Computed values

We ran r2SCAN on diffusion of the pair of substitutional B and a vacancy on Si sites along the (103)[010] symmetric tilt grain boundary in C11b WSi2 (remark: not checked against measurements) and found that its segregation energy of the defect from the WSi2 lattice interior (negative = trapped at the boundary) is -2.03 eV. When diffusion of the interstitial F along the coincidence interface of tetragonal WSi2(110) with Ti-terminated TiN(111) (4:9 lattice match, 0.2° rotation, strains of 1.2% and 0.4% in TiN) is calculated with r2SCAN (remark: this method missed its lab check; an idealized interface), the segregation energy of the defect from the WSi2 lattice interior (negative = trapped at the boundary) is -4.47 eV.